{"compound": "decomposition of Al(CH3)2Cl* to Al(CH3)2* + Cl* over Al/Co-terminated CoAl(110) in the presence of coadsorbed CH2CHCH2 (3.3 nm⁻²)", "system": "surface cell area 0.91 nm²", "method": "harmonic transition-state theory on rev-vdW-DF2", "remark": "this method missed its lab check on clean surfaces' barriers; the barrier may be too high, as the path starts above the reactants' lowest state; the layer rearranges into a higher form than its reference, and a lower one may exist; no saddle, and the path may rise further; may be too fast, as any rise to the separated fragments isn't counted", "decadic logarithm of the forward rate coefficient in s⁻¹ at 200 °C": 7.0, "decadic logarithm of the forward rate coefficient in s⁻¹ at 300 °C": 7.9, "decadic logarithm of the forward rate coefficient in s⁻¹ at 400 °C": 8.5, "base-10 logarithm of the reaction probability per incident gas molecule at 300 °C, if not blocked by the layer": 0.0}
{"compound": "gas-phase dissociative ionization e⁻ + La(NHMe)3 → La(NHMe)2 + NHMe⁺ (rearranged) + 2 e⁻", "method": "r2SCAN-D4//ωB97X-D3(BJ)", "remark": "not checked against measurements", "0 K thermochemical limit for the reaction [eV]": 9.65}
{"compound": "rhombohedral LaAlO3", "space_group": "R-3c", "system": "Mg on Al's site next to a vacancy of O, charge +1, atom: O with 1 Al at 1.83 Å, 1 Mg at 1.90 Å and 4 La at 2.51 to 2.86 Å, 1.9 Å from the defect", "method": "r2SCAN", "ground-state Bader charge of O [e]": -1.52, "change in O Bader charge relative to the perfect crystal [e]": 0.03}
{"compound": "amorphous In-Ga-Zn oxide (In:Ga:Zn = 3:1:1)", "system": "In atom (bonded to 6 O; 2.31 Å from the defect) at an O vacancy holding one H (charge -1; as H on metal; the missing O was bonded to 2 In and 1 Ga; nearest metals In at 2.0 Å, Ga at 2.2 Å, In at 2.3 Å, In at 3.4 Å and Ga at 3.6 Å)", "method": "r2SCAN", "remark": "such values missed their lab check, which had only other elements; a learned potential made the glass; metals trap two of the electrons, and in HSE06 such forms are almost never as stable as charge +1; the sign means little, as η is near 1", "¹¹⁵In quadrupolar coupling constant C_Q [MHz]": -237, "η_Q": 0.96}
{"compound": "H3O⁺-mediated Ge–O bond hydrolysis in Ge(OH)3–OGe(OH)3 (GeO2 cluster model) in aqueous solution", "system": "associative attack at 1 molar etchant, with 4 more water molecules included explicitly", "method": "LC-ωPBE-D3(BJ)/SMD//B3LYP-D4", "remark": "this method missed its lab check; probably too high, as the hydronium must stay beside the bond", "Gibbs energy ΔG of the post-reactive complex relative to the reactants at infinite separation (25 °C) [kJ/mol]": 34.2}
{"compound": "B on Si's site with added H near the interface of HfO2 on Si(001)", "system": "3.1 Å into the Si from interface 1, the upper (001) face of Si against HfO2", "method": "HSE06", "remark": "one site in one model; one charge is only metastable; the passivant doesn't stay bonded at the defect; this method missed its lab check", "trap energy E_T − E_V for the -1/-2 transition, referenced to the Si valence band [eV]": 1.50}
{"compound": "uncovered (110) face of molybdenum", "system": "band of the antisymmetric C-H stretch of CH3 bonded to three Mo (the lower in wavenumber of 2 such; one mode per cell) at the reacting site before the step Me* + H* → CH4 (earlier: CH4 dissociates at a bond to H), cell area 1.1 nm²", "method": "rev-vdW-DF2", "mean length of the bonds involved in the stretch [Å]": 1.128}
{"compound": "GaN(10-10) with 8.1 × 10¹⁴ HF cm⁻² adsorbed, terminated by one F on each top Ga and one H on each top N", "system": "removal of one surface atom as NH3(g), 0.99 nm² surface cell", "method": "RPBE//r2SCAN+rVV10", "remark": "not checked against measurements; a rebuilt layer, which a real surface needn't reach; an upper bound", "lowest-energy removal cost among the sites examined, any ligands taken off the surface [eV]": 0.59}
{"compound": "substitution step from [ReO3(OH)(H2O)] + C6H6O2 to [ReO3(C6H5O2)(H2O)] + H2O in water", "system": "ligand, in any protonation state: catecholate", "method": "PBE0-D3(BJ)/SMD//B3LYP-D4 with no outer waters", "remark": "not checked against measurements, and ωB97M-V/SMD's mean absolute error on binding constants is 9.3 log units", "log_10 K (25 °C)": -2.1}
{"compound": "c-BAs", "system": "Ca interstitial (Ca_{i}), ground-state configuration along the migration path", "method": "PBEsol", "remark": "not checked against measurements", "V_rel (q = +2, E_F = VBM) [Å^3]": 28.0, "relaxation volume in charge state +2 with the Fermi level at the conduction band minimum [Å^3]": 25.8}
{"compound": "uncovered (111) face of iridium", "system": "surface Ir atom (bonded to 9 Ir, and to C of the adsorbate; level with the adsorbate-free surface's top heavy atom) beside intact adsorbed (1,3-cyclohexadiene)(methylcyclopentadienyl)iridium, adsorption density 0.98 nm⁻²", "method": "r2SCAN on r2SCAN+rVV10 geometries", "remark": "partly dissociated, with a bond stretched by over 18%", "ground-state Bader charge of Ir [e]": 0.06, "q_Bader(Ir) with the core hole (hole charge included) [e]": -0.12}
{"compound": "a free-standing (111) film of 6 cation layers cut from polar orthorhombic (Pca21) HfO2", "system": "polar axis c, with 1 × (OH⁻ added on the positive face and H⁺ added on the negative face) per 45 Å² cell", "method": "r2SCAN+rVV10", "remark": "not checked against measurements", "average M–OH distance for OH bridging 2 metal centers on the P+ side [Å]": 2.25, "average Bader charge of OH coordinated to 2 cations on the positively polarized surface [e]": -0.69}
{"compound": "HfSiO4 with an amorphous structure", "system": "reaction Si-O + NH3 → Si-NH2 + H-O of one molecule with one Si-O bond, in the product state after cleavage of one typical Si–O bond (length 1.62 Å, Si–O–Si angle 138°, Si center bound to 4 O, departing O to 2 Si)", "method": "r2SCAN+rVV10", "remark": "a learned potential made the glass; other bonds change too", "Bader charge on Si at the site of attack [e]": 3.21, "net Bader charge on the departing O [e]": -1.45, "Bader charge of the nitrogen from the molecule [e]": -1.66, "partial charge (Bader) on the transferred H [e]": 0.67}
{"compound": "RuCp2 adsorbed on Ru(10-15) precovered with 11.8 H per nm²", "system": "surface cell area 1.69 nm²", "method": "rev-vdW-DF2", "remark": "an adsorbate's ring lies on the surface, and has nearly left its metal", "minimum Ru(ads)-Ru(surf) bond distance [Å]": 2.58, "shortest C–Ru bond length between adsorbate and surface [Å]": 2.13, "longest Ru-C bond length in the adsorbate [Å]": 2.45, "internal Ru-H bond length of the adsorbate [Å]": 1.92, "internal C-H bond length of the adsorbate [Å]": 1.15, "length of the longest C-C bond within the adsorbed species [Å]": 1.50}
{"compound": "rhombohedral Bi2Se3", "space_group": "R-3m", "system": "Ag interstitial (Ag_{i})", "method": "r2SCAN+rVV10", "nearest-neighbor Ag-Se distance (charge state +1) [Å]": 2.79}
{"compound": "amorphous In-Ga-Zn-O (In:Ga:Zn = 2:3:1)", "system": "Zn atom (bonded to 4 O; 3.79 Å from the defect) at an O vacancy holding two H (charge +2; as one H on metal and a hydroxyl; the missing O was bonded to 1 In and 2 Ga; nearest metals Ga at 1.9 Å, In at 2.1 Å, Ga at 2.5 Å, In at 3.1 Å and Ga at 3.5 Å)", "method": "r2SCAN", "remark": "not checked against measurements; a learned potential made the glass; without the cell's charged background, about 0.2 eV higher per unit of positive charge; with the core hole its sign may differ", "initial-state contribution to the Zn 1s binding energy shift from the average over Zn atoms in the defect-free film [eV]": -0.10, "initial-state Zn 1s core-level binding energy shift relative to the same atom in the defect-free structure [eV]": 0.07}
{"compound": "amorphous indium zinc oxide with an atomic In:Zn ratio of 2:1", "system": "In atom (bonded to 6 O; 3.60 Å from the defect) at interstitial H (charge -1; as H on metal; nearest metals In at 1.9 Å, In at 1.9 Å, In at 2.5 Å, In at 3.1 Å and In at 3.4 Å)", "method": "r2SCAN", "remark": "not checked against measurements; a learned potential made the glass; the structure isn't a minimum in HSE06; usually not the lowest form at this charge; includes a lasting rearrangement of the glass; without the cell's charged background, about 0.2 eV higher per unit of positive charge; with the core hole its sign may differ", "initial-state contribution to the In 1s binding energy shift from the average over In atoms in the defect-free film [eV]": -0.45, "initial-state In 1s core-level binding energy shift relative to the same atom in the defect-free structure [eV]": -0.02}
{"compound": "near-interface Si dangling bond (back bonds: 2 Si, 1 O) in SiO2 on Si(001)", "system": "1.2 Å into the Si from interface 1, total charge +1, reaction: Si-H + H on an anion → bare Si + H2", "method": "r2SCAN + harmonic transition-state theory", "remark": "one path at one site in one model; only H's modes are counted; no tunnelling; the same calculation in HSE06 missed its lab check", "k_H/k_D for the reverse reaction at 125 °C": 2.1, "k_H/k_D for the reverse reaction at 400 °C": 2.0}
{"compound": "ordered In0.25Al0.75P", "space_group": "P-43m", "system": "Sb substitutional on P (SbP), atomically ordered alloy", "method": "r2SCAN with HSE06 band edges", "remark": "such peaks were too low in GaN", "E_em (radiative e⁻ capture, initial charge +1) [eV]": 2.03}
{"compound": "single Na adatom on Si(100)-(2×1), with one OH and one H on each dimer, and every OH on the same side of the row", "method": "PBEsol", "remark": "the same calculation in r2SCAN+rVV10 missed its lab check on metal adatoms", "E_b of the adatom relative to the free atom (negative = bound) [eV]": -1.853}
{"compound": "bixbyite (Ia-3) In2O3 with a hydroxylated (111) face carrying bridging OH at an areal density of 3.4 nm⁻²", "system": "surface O atom (bonded to 3 In, and to Hf of the adsorbate; 0.7 Å below the adsorbate-free surface's top heavy atom; one of 2 alike) beside reacted HfCl4 (split into Cl3Hf (on In and O) and Cl (on In)), adsorption density 0.56 nm⁻²", "method": "r2SCAN+rVV10", "remark": "other products may be lower", "shortest O-In bond distance [Å]": 2.16, "max. O-In bond distance [Å]": 2.38, "O–Hf bond length to the adsorbate [Å]": 2.15}
{"compound": "4H-SiC:Pb (P63mc, [Pb] = 3.0×10²¹ cm⁻³, 6.25% of Si sites)", "system": "neutral dopant in a periodic supercell, hexagonal site with 4 C neighbors, undoped r2SCAN lattice parameters, 3m site symmetry, without SOC", "method": "HSE06 on r2SCAN geometries", "remark": "not checked against measurements; another form is close in energy, and other methods may prefer it", "number of mobile carriers per dopant in the bands of the host": 0.00, "calculated occupied–unoccupied gap of the doped cell on the sampled k-grid [eV]": 2.659}
{"compound": "amorphous In-Ga-Zn oxide (In:Ga:Zn = 1:4:1)", "system": "Ga atom (bonded to 4 O at 1.79 to 1.88 Å), defect-free, quenched sample 4", "method": "HSE06 on r2SCAN geometries", "remark": "such values missed their lab check; a learned potential made the glass", "C_Q(⁷¹Ga) [MHz]": -20.3}
{"compound": "Al1 Sc1", "space_group": "Pm-3m", "system": "Be impurity, element-rich limits at μ_i = μ_i(pure element) or where a vacancy formation energy reaches zero, other compounds neglected", "method": "optB86b-vdW on r2SCAN geometries", "remark": "the same calculation in r2SCAN missed its lab check; this route is in doubt", "equilibrium activation energy Q for diffusion via Al vacancies in the Sc-rich limit, measured from its lowest-energy site [eV]": 3.03, "Al-rich equilibrium activation enthalpy of diffusion via V_Al, with its most stable site as the zero of energy [eV]": 4.05}
{"compound": "fluorinated m-HfO2(-111), F areal density 18.3 × 10¹⁴ cm⁻²", "system": "reaction Hf(CF3COO)* + F* + CF3COOH(g) → Hf(CF3COO)2* + HF(g) at a top Hf atom (originally bonded to 6 F; already out on the surface, 6.3 Å from its lattice site), reconstructed surface, 1.31 nm² cell", "method": "rev-vdW-DF2//r2SCAN+rVV10", "remark": "not checked against measurements; the surface has many rebuilt forms, and lower ones may exist; the surface is metastable, as it has a lower form", "reaction energy for uptake of the ligand [eV]": -0.28}
{"compound": "zinc-blende GaAs", "space_group": "F-43m", "system": "interstitial C, charge +1, C2v symmetry, local vibrational mode: the highest of 2, mainly a stretch of Ga-C", "method": "r2SCAN", "harmonic isotope shift ν(¹³C) − ν(¹²C) for substitution of the defect C atom [cm⁻¹]": -26.9}
{"compound": "Ge–Ge oxidation by Br2(aq) in the GeH2(GeH3)-GeH3 cluster model of Ge", "system": "oxidation in a single elementary step, 1 molar etchant, 3 more waters included explicitly", "method": "LC-ωPBE-D3(BJ)/SMD//B3LYP-D4", "remark": "this method missed its lab check", "G_rel of the reactant complex (RC) at 25 °C, with the infinitely separated reactants set to zero [kJ/mol]": 54.4, "Gibbs free energy of activation from the separated reactants, 2 × Ge–Br formed, Ge–Ge and Br–Br broken, T = 25 °C [kJ/mol]": 118.2, "Gibbs energy ΔG of the post-reactive complex relative to the reactants at infinite separation (25 °C) [kJ/mol]": -199.5}
{"compound": "sapphire (Al2O3)", "system": "Ga–Y defect pair (GaAl–YAl), charge +1, spin 1/2, about C1 symmetry, nucleus: Ga with 5 O at 1.84 to 2.10 Å, part of the defect, 2.44 Å from the atom with the most spin", "method": "PBEsol on HSE06 geometries", "⁶⁹Ga quadrupole coupling constant [MHz]": 25.0, "Voronoi spin population of the atom [electrons]": 0.000}
{"compound": "the aqueous conversion of [Pb(C3H2O4)(OH)(H2O)2]⁻ (distorted seesaw, singlet, ligand bound by 1 carboxyl O) to [Pb(C3H2O4)(OH)(H2O)]⁻ (trigonal pyramidal, singlet, ligand bound by 1 carboxyl O)", "system": "balanced by liquid water; ligand, in any protonation state: malonate", "method": "ωB97M-V/SMD//B3LYP-D4 with no outer waters", "remark": "not checked against measurements", "standard ΔG at 25 °C [kJ/mol]": 0.0}
{"compound": "MgAl2O4 with an amorphous structure", "system": "one N2 molecule, at one cell's bottleneck, in a ring of 3 Al, 3 Mg and 6 O atoms, centred 1.55 Å from the nearest atom of the undisturbed glass, closest contact N to Mg 2.11 Å", "method": "rev-vdW-DF2 on r2SCAN+rVV10 geometries", "remark": "not checked against measurements; a learned potential made the glass; bonds of the glass change; a lower path may be missing", "gas permeation barrier, taken as the maximum insertion energy along the easiest path through the glass with respect to the free gas [eV]": 3.84, "overall diffusion barrier along the optimal minimum-energy path (MEP) through the glass, referenced to the lowest-energy site [eV]": 2.82}
{"compound": "1L AgLaP2Se6 (CuInP2S6 prototype)", "system": "downward dipole, relaxed starting from a polar structure", "method": "HSE06 on r2SCAN+rVV10 geometries", "remark": "not checked against measurements; another form is lower than the polar one", "valence band maximum at the Γ point with respect to the top-surface vacuum level [eV]": -6.534, "conduction band minimum at K relative to the top vacuum level [eV]": -3.852}
{"compound": "antiferrodistortive SrTiO3", "system": "Co substitutional on Ti (CoTi), charge -2, spin 3/2, about Ci symmetry, nucleus: Co with 6 O at 2.05 Å, part of the defect and with the most spin", "method": "r2SCAN on HSE06 geometries", "remark": "some of the distortion may be the host's own", "Voronoi spin population of the atom [electrons]": 2.676}